Computed values

Within PBEsol, Fe substituting for Pb in alpha-PbO2 (Pbcn) (12.5% Fe) (remark: doubtful: the moment doesn't fit the electron count, so bands are partly filled on this k-mesh) is found to have a total spin moment per cell of 2.495 Bohr magnetons and a maximum local spin moment of 1.874 Bohr magnetons.